Si dangling bond with mixed back-bonding (two O, one Si) near SiO$_{2}$-covered Si(111), 1.4 Å into the amorphous SiO2 from interface 1, total charge 0, reaction: Si• + NH3 → Si-NH2 + H by HISS (remark: one path at one site in one model; the released atom ends up bonded, not free; an end point may not be fully relaxed; the path dips below its end; not checked against measurements) -> energy of the final state relative to the neutral dangling bond alone and NH3 in the gas -0.71 eV
Si dangling bond (backed by one Ge, one O and one Si) near the interface of HfO$_{2}$/SiO$_{2}$ on Si$_{0.75}$Ge$_{0.25}$(001) strained to Si, 0.6 Å into the Si0.75Ge0.25 from interface 1, the upper (001) face of Si0.75Ge0.25 against SiO2, total charge 0, reaction: Si• + NH3 → Si-NH2 + H by r2SCAN+rVV10 (remark: one path at one site in one model; the bonds that change differ from those named; the released atom ends up bonded, not free; the products have a lower arrangement; not checked against measurements) -> energy of the final state relative to the neutral dangling bond alone and NH3 in the gas -0.19 eV
As dangling-bond centre with one As, one Ga and one In neighbour near the interface of Al$_{2}$O$_{3}$ and As-terminated In$_{0.5}$Ga$_{0.5}$As(001), 1.4 Å into the In0.5Ga0.5As from interface 2, the lower As-terminated (001) face of In0.5Ga0.5As against Al2O3, total charge 0, reaction: As• + NH3 → As-NH2 + H by r2SCAN+rVV10 (remark: one path at one site in one model; the bonds that change differ from those named; the released atom ends up bonded, not free; the products have a lower arrangement; not checked against measurements) -> energy of the final state relative to the neutral dangling bond alone and NH3 in the gas -0.79 eV
a Si dangling bond (backed by three Si) near the interface of SiO2 on Si0.75Ge0.25(001) strained to Si, 0.8 Å into the Si0.75Ge0.25 from interface 2, total charge 0, reaction: Si• + NH3 → Si-NH2 + H by LC-ωPBE (remark: one path at one site in one model; the bonds that change differ from those named; the released atom ends up bonded, not free; the products have a lower arrangement; not checked against measurements) -> energy of the final state relative to the neutral dangling bond alone and NH3 in the gas 0.68 eV
Si$_{4}$O$_{5}$N$_{2}$ on Si(001), Si dangling bond (backed by three Si, a model of the Pb1 centre) near the interface, 1.0 Å into the Si from interface 2, total charge 0, reaction: Si• + NH3 → Si-NH2 + H by HSE06 (remark: one path at one site in one model; the bonds that change differ from those named; the released atom ends up bonded, not free; not checked against measurements) -> energy of the final state relative to the neutral dangling bond alone and NH3 in the gas 0.72 eV
O3≡Ge• dangling bond near the GeO$_{2}$/Ge(001) interface, 3.7 Å into the amorphous GeO2 from interface 2, total charge 0, reaction: Ge• + NH3 → Ge-NH2 + H by LC-ωPBE (remark: one path at one site in one model; the bonds that change differ from those named; an end point may not be fully relaxed; the end is hardly a minimum; the products have a lower arrangement; not checked against measurements) -> energy of the final state relative to the neutral dangling bond alone and NH3 in the gas 1.25 eV
a Si dangling bond (backed by two Si and one O) near the interface of HfO2/SiO2 on Si(001), 0.6 Å into the Si from interface 1, the upper (001) face of Si against SiO2, total charge 0, reaction: Si• + NH3 → Si-NH2 + H by r2SCAN+rVV10 (remark: one path at one site in one model; the bonds that change differ from those named; the released atom ends up bonded, not free; may include a change elsewhere in the stack; the products have a lower arrangement; not checked against measurements) -> energy of the final state relative to the neutral dangling bond alone and NH3 in the gas -0.71 eV